First-principles data

Pb17BiTi6O36 (Cm, monoclinic) by r2SCAN+rVV10 (remark: or more) → largest principal value of the conduction-band effective mass tensor 50 m₀, mh* along the heaviest direction 50 m₀
Tl4Sr8AlNb10ReO40 (P4/m) by r2SCAN meta-GGA (remark: or more) → largest principal value of the conduction-band effective mass tensor 50 m₀, mh* along the heaviest direction 50 m₀
NaBiTiO4 (P21/c) by r2SCAN+rVV10 (remark: or more) → largest principal value of the conduction-band effective mass tensor 50 m₀, mh* along the heaviest direction 50 m₀
(C3AsN3BrF7)(C3AsN3F8)3 (P1, triclinic) by a calculation of effective masses (r2SCAN on HSE06+D3's structure, without spin-orbit coupling) (remark: or more) → largest principal value of the conduction-band effective mass tensor 50 m₀, average hole effective mass 50.00 m₀, smallest principal effective mass of holes 50.00 m₀, mh* along the heaviest direction 50 m₀
K2Ba3Hf2O5ClF5 (P4/nmm, tetragonal) by r2SCAN+rVV10 (remark: or more) → largest principal value of the conduction-band effective mass tensor 50 m₀, mh* along the heaviest direction 50 m₀
Mg5O4(OH)F (P-3m1) by r2SCAN+rVV10 (remark: or more) → largest principal value of the conduction-band effective mass tensor 50 m₀, mh* along the heaviest direction 50 m₀